Simulation summary

Crystal, Space group, Case, Functional, Result
monoclinic BiKO2, C2/c, -, HSE06, calculated least direct gap 2.72 eV
orthorhombic CoSbSe, Pbca, -, r2SCAN+rVV10, energy of formation -0.32 eV/atom
cubic Al3As4CdLi, P-43m, -, r²SCAN, bulk modulus 66 GPa
TaCu7P4, P-43m, -, HSE06, calculated least direct gap 0.98 eV; calculated band gap with spin-orbit coupling 0.68 eV
SrCaS2, R-3m, -, r2SCAN+rVV10, density 3.19 g/cm³; energy above competing phases 13 meV/atom; cohesive energy 5.05 eV/atom
monoclinic Mg3Mn2N10Ti5, P21/m, -, r²SCAN, energy of formation -1.44 eV/atom
monoclinic CoP2Ru, P21/m, H_i, r²SCAN, binding energy of one added H atom -1.26 eV; volume that one added H atom takes up 4.0 Å³; change of the cell's net moment with one H atom added 0.00 μB
Ag2WS4, I-42m, -, HSE06+D3, calculated band gap 1.95 eV
monoclinic BaCs2I6Sr, P21/c, -, r²SCAN, volume 52.9 Å³/atom
KSrAuTe, P4/mmm, -, r2SCAN+rVV10, bulk modulus 26 GPa
rhombohedral Ca3CoLiO6, R-3c, -, r²SCAN, volume 11.2 Å³/atom
HoVO4, I41/amd, -, r2SCAN+rVV10, density 5.97 g/cm³; energy above competing phases -188 meV/atom